{"formula": "SiH(CH₃)₃ on the (111) surface of iridium precovered with 7.8 chlorine atoms per nm²", "case": "surface cell area 1.03 nm²", "xc": "rev-vdW-DF2", "remark": "the search may have missed a lower arrangement of the layer", "net QTAIM charge on the adsorbate [e]": 0.01, "work function change upon adsorption, ΔΦ [eV]": 0.12, "top harmonic vibrational frequency of the adsorbed species [1/cm]": 3016}
{"formula": "CH3CH(CH3)OH adsorbed on Ru(0001) precovered with 2.0 CH2CHCHCH2 per nm²", "case": "1.02 nm² cell", "xc": "rev-vdW-DF2", "net QTAIM charge on the adsorbate [e]": -0.04, "work function change upon adsorption, ΔΦ [eV]": -0.38, "top harmonic vibrational frequency of the adsorbed species [1/cm]": 3292}
{"formula": "COOH adsorbed on Rh(111) precovered with 2.5 Me-amd per nm²", "case": "1.57 nm² cell, Me-amd: N,N'-dimethylacetamidinate", "xc": "rev-vdW-DF2", "net QTAIM charge on the adsorbate [e]": -0.35, "work function change upon adsorption, ΔΦ [eV]": 0.14, "top harmonic vibrational frequency of the adsorbed species [1/cm]": 3089}
{"formula": "NH₂NH on the (321) surface of molybdenum precovered with 5.4 iodine atoms per nm²", "case": "surface cell area 1.11 nm²", "xc": "rev-vdW-DF2", "remark": "the layer rearranges into a higher form than its reference, and a lower one may exist", "net QTAIM charge on the adsorbate [e]": -0.46, "work function change upon adsorption, ΔΦ [eV]": -0.15, "top harmonic vibrational frequency of the adsorbed species [1/cm]": 3300}